DFT results

At the r²SCAN level, Ba3Gd2MoO9 in C2/c shows a volume of 15.8 Å³/atom. According to r²SCAN, Al5Ca3 in P63/mmc has a volume of 23.4 Å³/atom. According to r²SCAN, GaS6Sc3 in Cmc21 has a volume of 19.9 Å³/atom. According to r²SCAN, Se19Ti20 in P1 has a volume of 17.9 Å³/atom. According to r²SCAN, AuFeNi in Imm2 has a volume of 13.5 Å³/atom. At the r²SCAN+rVV10 level, AlMnSr2Te5 in Cmc21 shows a volume of 31.9 Å³/atom. According to r²SCAN, Nb2RhTi5 in Fmm2 has a volume of 16.5 Å³/atom. According to r²SCAN, La5Cu4AuAl15 in I4mm has a volume of 19.9 Å³/atom. At the r²SCAN level, O6SiTeZn in P-31c shows a volume of 10.2 Å³/atom. At the r²SCAN+rVV10 level, C14H20ClIrN2S in P-1 shows a volume of 9.1 Å³/atom. At the r²SCAN+rVV10 level, CePb2S4 in Pbam shows a volume of 26.5 Å³/atom. At the r²SCAN level, AgCuSc2 in Fm-3m shows a volume of 18.5 Å³/atom.